DFT results

Q: What does r2SCAN give for A15 V$_{3}$Si (Pm-3n, #223) (+1% uniaxial strain along [110], other dimensions held)?
A: The avg. NN distance r$_{NN}$ is 2.411 Å, the distance from silicon to the closest atom in its first coordination shell is 2.623 Å and the maximum first-shell Si–neighbour separation r$_{max}$ is 2.628 Å.

Task: estimate the WC result for LiY2RuO6 (C2/m) (at 20 GPa).
Answer: largest on-site spin moment 1.791 μB